DFT results

When a neutral N vacancy (VN) (site 5 of 6) in Al3InSc2N6 (space group Amm2) (24 atoms per supercell, pure elements as reference) is calculated with PBEsol (remark: doubtful: it includes the strain energy of another functional's geometry), the formation energy is 3.31 eV.
When a neutral In vacancy (VIn) in Sn2InCuO6 (space group R3) (40 atoms per supercell, pure elements as reference) is calculated with r²SCAN (remark: doubtful: it includes the strain energy of another functional's geometry), the formation energy is 4.05 eV.
We ran SevenNet-l3i5 (machine-learned potential) on a neutral N vacancy (next to 4 Ge) in Ge5SiN8 (space group R-3m) (28-atom cell, from the pure elements) and found that its formation energy is 2.00 eV.
When a neutral W-on-Mo antisite in WMoS4 (space group P-3m1) (48-atom cell, from the pure elements) is calculated with MACE-MPA-0+D3(BJ) (machine-learned potential), the formation energy is 0.11 eV.
We ran PET-OMat-S (machine-learned potential) on neutral antisite Ag on the Sn sublattice (AgSn) (site 1 of 2) in Sn2Ni2Cu3Ag (space group Pm) (32 atoms per supercell, pure elements as reference) and found that its formation energy is 0.58 eV.
When a neutral Cd vacancy (VCd) (site 1 of 4) in ZnCd4Se4Te (space group Cm) (30 atoms per supercell, pure elements as reference) is calculated with PET-OMat-S+D3(BJ) (machine-learned potential), the formation energy is 1.73 eV.
We ran PBEsol on a neutral O vacancy (VO) (site 3 of 3) in SiO2 (space group Ima2) (48-atom supercell, O-rich conditions) and found that its formation energy is 5.28 eV.
We ran PBEsol on neutral antisite La on the In sublattice (LaIn) in In3La (space group Pm-3m) (32-atom supercell, La-rich conditions) (remark: doubtful: it includes the strain energy of another functional's geometry) and found that its formation energy is -0.25 eV.
We ran PBE on neutral O in an interstitial position (O_i) in cubic Laves phase Pt2Sr (24-atom supercell, Pt-rich conditions) and found that its formation energy is -0.37 eV.
When neutral antisite Ge on the Si sublattice (GeSi) in SiGe (space group Pmma) (-1.2% equibiaxial strain in (100) ∥ cubic {110}, supercell size: 32 atoms, μ at the Si-rich limit) is calculated with SevenNet-0 (machine-learned potential), the formation energy is 0.04 eV.
When neutral antisite Sb on the Ge sublattice (SbGe) in a sheet of GeSb2Te4 (28 atoms per supercell, pure elements as reference) is calculated with PBE, the formation energy is 0.30 eV.
When a neutral Se vacancy (VSe) in CdPbSSe (space group R3m) (28 atoms per supercell, pure elements as reference) is calculated with LDA, the formation energy is 2.14 eV.